crystal, space group, method, remark, ΔH_f [eV/atom]
Sn2Se3, R-3m, mBEEF, doubtful: it includes the strain energy of another functional's geometry, -0.29